Simulation summary

| formula | system | method | remark | electronic density of states near the Fermi level (within about 0.2 eV) [states/eV per atom] |
|---|---|---|---|---|
| CsCl-type CuPd | biaxial ε∥ = +2%, (001) plane | r²SCAN | doubtful | 0.588 |